Simulation summary

Mg$_2$TiIn$_3$S$_8$ (R$\bar{3}$m, no. 166), bismuth substituting for magnesium (Bi$_\text{Mg}$), 1/4 substitution; DFT-PBEsol; density of states within about 0.4 eV of the Fermi level: 0.315 states/eV per atom; spin polarisation near the Fermi level: 49.05 %; net spin moment of the cell: 2.568 μB; largest spin moment on one atom: 0.830 μB
Pd$_4$Ni$_4$Pt (I4/mmm, no. 139); HISS; density of states within about 0.4 eV of the Fermi level: 0.397 states/eV per atom; spin polarisation near the Fermi level: -43.12 %; largest spin moment on one atom: 1.022 μB; energy of mixing from Pd4Ni5 and Pd4Pt5 in the I4/mmm structure: -27.29 meV/atom